r2SCAN with HSE06's shift gives amorphous La2O3–HfO2 (53.8 mol% La2O3, 46.2 mol% HfO2) (remark: a learned potential made the glass) a calculated Tauc optical gap of 5.22 eV and a refractive index at 633 nm of 2.068.
r2SCAN with HSE06's shift gives Si0.45Hf0.3Al0.25OxNy glass (N/(N+O) = 0.28) (remark: a learned potential made the glass) a calculated Tauc optical gap of 4.60 eV and a refractive index at 633 nm of 1.880.
r2SCAN+rVV10 predicts that amorphous In71Sn15W14 oxide (remark: a learned potential made the glass) has a mass density of 6.874 g/cm^3, a modulus of elasticity in tension of 97.5 GPa, a mean cation coordination number of 5.67, an average nearest-neighbor bond length of 2.103 Å and a ΔE_form of -1.87 eV per atom.
DFT (r2SCAN) predicts that Sn0.33In0.3Ga0.2Zn0.17O1.58 glass (remark: a learned potential made the glass) has a static dielectric constant of 13.7.
DFT (r2SCAN) predicts that amorphous Ga50Mg30In20 oxide (remark: a learned potential made the glass) has a static dielectric constant of 12.4.
r2SCAN+rVV10 gives Zr0.76Hf0.15Al0.09O1.955 glass (remark: a learned potential made the glass) a mass density of 5.942 g/cm^3, a modulus of elasticity in tension of 134 GPa, a mean cation coordination number of 6.42, an average nearest-neighbor bond length of 2.111 Å and a ΔE_form of -3.63 eV per atom.
DFT (r2SCAN) gives Zn0.69Zr0.19Hf0.12O1.31 glass (remark: a learned potential made the glass) a static dielectric constant of 16.3.
DFT (r2SCAN) gives Hf0.51Ti0.27Zr0.22O2 glass (remark: a learned potential made the glass) a static dielectric constant of 22.3.
DFT (r2SCAN) gives Si0.33H0.28N0.28C0.11 glass (mass density 2.465 g cm⁻³) (remark: a learned potential made the glass) a static dielectric constant of 7.63.
DFT (r2SCAN) predicts that Si0.69Zr0.21Y0.1OxNy glass (N/(N+O) = 0.61) (remark: a learned potential made the glass) has a static dielectric constant of 12.1.
r2SCAN with HSE06's shift gives B59N41 glass (mass density 3.486 g cm⁻³) (remark: a learned potential made the glass; this method failed a lab check: refractive index) a refractive index at 633 nm of 2.631.
r2SCAN with HSE06's shift gives Si0.54H0.46 glass (mass density 2.156 g cm⁻³) (remark: a learned potential made the glass; this method failed a lab check: refractive index) a refractive index at 633 nm of 3.467.